Task: estimate the RPBE result for neutral interstitial lithium (Li_i) in Li2IrReO6 (R3) (40 atoms per supercell, pure elements as reference) (remark: doubtful: it includes the strain energy of another functional's geometry).
Answer: formation energy E_f -1.29 eV

Q: What does LDA give for the (0001) surface of RhRu2 (P-3m1) (13.2 Å film)?
A: The N(E) within ~0.2 eV of E_F is 1.296 states/eV per atom.